First-principles data

According to HSE06, V(PO4)F (space group C2/c) has a volume of 11.7 Å³ per atom.

At the r2SCAN level, vanadium chromium germanide (V3Cr3Ge2) (space group R3m) shows a density of 7.03 g/cm³, a cohesive energy of 4.22 eV/atom and a states at Fermi level of 0.327 per eV per atom.

According to r2SCAN, ZrAu2Al2 (space group F-43m) has a volume of 17.7 Å³ per atom.

According to r2SCAN, zirconium aluminum germanide (Zr6AlGe) (space group P-4) (remark: the magnetic order is undecided) has a net magnetic moment of 0.07 μB per atom.

According to r2SCAN+rVV10, ZnSn2Sb2 (space group F222) has a formation energy of -0.06 eV per atom.

At the r2SCAN level, Al1 O4 P1 (space group I4_1/a) (ISPIN = 1) shows a formation energy of -2.67 eV per atom. Experimentally, Al1 O4 P1 (hexagonal, P3121) has a formation enthalpy of -2.995 eV/atom (298.15 K).

At the r2SCAN level, chromium nickel silicide (CrNiSi2) (space group P4/mmm) shows a formation energy of -0.21 eV per atom.

According to r2SCAN, the (301) surface of Co4Pd4Zn (space group I4/mmm) has a work function of 4.78 eV.